{"formula": "monoclinic Zr₂Mo₂C₃", "sg": "C2/m", "xc": "PBEsol", "ΔHf [eV/atom]": -0.62}
{"formula": "monoclinic CsAg₃Se₂", "sg": "C2/m", "xc": "HSE06", "ΔHf [eV/atom]": -0.54}
{"formula": "rhombohedral BaCu₄As₂", "sg": "R3̄m", "xc": "r²SCAN", "ΔHf [eV/atom]": -0.40}
{"formula": "CrB-type YGe", "sg": "Cmcm", "xc": "r2SCAN+rVV10", "ΔHf [eV/atom]": -1.01}
{"formula": "monoclinic Zr₂Ti₂N₃", "sg": "C2/m", "xc": "r²SCAN", "ΔHf [eV/atom]": -1.77}
{"formula": "hexagonal CeAgCd", "sg": "P6₃/mmc", "xc": "r²SCAN", "ΔHf [eV/atom]": -0.31}
{"formula": "monoclinic potassium chromium trifluoride", "xc": "r2SCAN+U", "ΔHf [eV/atom]": -2.87}
{"formula": "hexagonal V₃₆Rh₁₇IrC₁₈", "sg": "P6̄m2", "xc": "r²SCAN", "ΔHf [eV/atom]": -0.55}
{"formula": "cubic Y₃ScO", "sg": "Pm3̄m", "case": "spin-restricted", "xc": "r2SCAN+rVV10", "ΔHf [eV/atom]": -1.21}
{"formula": "hexagonal La₂RhSi₃", "sg": "P6/mmm", "xc": "r²SCAN", "ΔHf [eV/atom]": -0.99}
{"formula": "Ca8Sn15GeO40", "sg": "Cm", "xc": "HSE06", "ΔHf [eV/atom]": -1.98}
{"formula": "KAg2SbS4", "sg": "I-42m", "xc": "HSEsol", "ΔHf [eV/atom]": -0.46}